Computed values

bare Co(0001), surface Co atom (bonded to 9 Co, and to Si of the adsorbate; level with the adsorbate-free surface's top heavy atom; one of 3 alike) beside the adsorbed product of the step SiHMe3 → SiMe3* + H*, coverage 1.19 per nm² by RPBE ΔSCF on r2SCAN+rVV10 geometries (remark: its lab check passed, but had no case like this; the product may have lower forms; about the mean of a spin-split line) → Co 2p3/2 relative binding energy (substrate line set to zero) -0.12 eV
bare CoSi2(111), ending in a Si-Co-Si trilayer, surface Co atom (bonded to 7 Si, and to Br and Ti of the adsorbate; 0.3 Å below the adsorbate-free surface's top heavy atom) beside reacted TiBr4 (split into Br3Ti (on Co and Si) and Br (on Co and Si)), coverage 0.91 per nm² by RPBE ΔSCF on r2SCAN+rVV10 geometries (remark: its lab check passed, but had no case like this; other products may be lower) → Co 2p3/2 relative binding energy (substrate line set to zero) -0.12 eV
clean Ir(111), Co atom (in C10H9Co2O4; bonded to 3 C and Co, and to 2 Ir of the surface; one of 2 alike) of reacted dicobalt hexacarbonyl tert-butylacetylene (split into C10H9Co2O4 (on Ir), 2 × CO (on Ir) and H (on Ir)), adsorbate coverage of 0.63 per nm² by PBEsol ΔSCF on r2SCAN+rVV10 geometries (remark: not checked against measurements; other products may be lower; less sure for a transition metal in a compound) → core-level Co 2p3/2 binding-energy shift (relative to Co bonded to 5 C and Co in gaseous CCTBA, after adding the adsorbate-free surface's work function) -2.48 eV
clean Cu(111), Co atom (bonded to 5 C, and to Cu of the surface; one of 2 alike) of intact adsorbed Co2(CO)8, adsorbate coverage of 1.14 per nm² by r2SCAN ΔSCF on r2SCAN+rVV10 geometries (remark: not checked against measurements; at best metastable, as a reacted form is lower; less sure for a transition metal in a compound) → vacuum-referenced Co 2p3/2 binding-energy shift (work function of the adsorbate-free surface added) vs. gas-phase Co2(CO)8 (Co bonded to 5 C and Co) -2.89 eV, initial-state term of ΔEB(Co 2p3/2) relative to Co bonded to 5 C and Co in gaseous Co2(CO)8 (adsorbate-free work function φ added to the surface EB) -0.53 eV, final-state term of the Co 2p3/2 CLS (ref. Co bound to 5 C and Co in Co2(CO)8 gas, adsorbate-free surface WF added) -2.36 eV
bare β-Si3N4 (0001) surface, Co atom (bonded to 4 C and Co) of intact adsorbed dicobalt hexacarbonyl tert-butylacetylene, adsorbate coverage of 0.67 per nm² by r2SCAN ΔSCF on r2SCAN+rVV10 geometries (remark: not checked against measurements; the surface is metastable, as it has a lower form; partly dissociated, with a bond stretched by over 18%; at best metastable, as a reacted form is lower; a bond of the surface opens; less sure for a transition metal in a compound) → core-level Co 2p3/2 binding-energy shift (relative to Co bonded to 5 C and Co in gaseous CCTBA) -0.70 eV, initial-state part of the Co 2p3/2 shift (relative to Co bonded to 5 C and Co in gaseous CCTBA) 0.41 eV, final-state (screening) part of the Co 2p3/2 shift (relative to Co bonded to 5 C and Co in gaseous CCTBA) -1.11 eV
bare Al(111), Co atom (bonded to 4 C, and to 3 Al of the surface) of intact adsorbed CoCp(CO)2, coverage 0.91 per nm² by r2SCAN ΔSCF on r2SCAN+rVV10 geometries (remark: not checked against measurements; partly dissociated, with a bond stretched by over 18%; less sure for a transition metal in a compound) → core-level Co 2p3/2 binding-energy shift (relative to Co bonded to 7 C in gaseous CoCp(CO)2, after adding the adsorbate-free surface's work function) -3.04 eV, initial-state part of the Co 2p3/2 shift (relative to Co bonded to 7 C in gaseous CoCp(CO)2, after adding the adsorbate-free surface's work function) -0.09 eV, final-state (screening) part of the Co 2p3/2 shift (relative to Co bonded to 7 C in gaseous CoCp(CO)2, after adding the adsorbate-free surface's work function) -2.95 eV